an O vacancy near the interface of HfO2/SiO2 on Si(110), 0.8 Å into the amorphous SiO2 from interface 1, the upper (110) face of Si against SiO2, at a site bonded to 2 Si, Fermi level at the VBM of Si, against O2 molecules
functional: HISS
remark: one site in one model; not checked against measurements
defect formation energy E_f for q = +2: 4.95 eV
defect formation energy E_f for q = +1: 4.92 eV
defect formation energy E_f for q = 0: 5.34 eV

Mo(CH₂CHCH₂)₄ adsorbed on Mo(110) with an H precoverage of 11.4 nm⁻², simulation cell of 1.75 nm² in the surface plane
functional: r2SCAN+rVV10//rev-vdW-DF2
remark: the same calculation in rev-vdW-DF2 missed its lab check on clean surfaces
adsorbate binding energy (negative = attractive): -2.05 eV
change in E_ads with respect to the pristine surface (positive = less strongly bound): 0.89 eV